When Ge substituting for one Co atom at a depth of 1.9 Å in Co/Si-terminated CoSi2(110) is calculated with rev-vdW-DF2 (remark: metastable, as a structure with a displaced host atom lies lower), the Δz of Ge from the topmost clean-surface atoms (positive outward) is -1.73 Å, the shift of Ge from its lattice site is 0.20 Å, the nearest-neighbor Ge–Si distance is 2.53 Å, the net Bader charge of Ge is -0.65 e and the max. host atom displacement is 0.46 Å.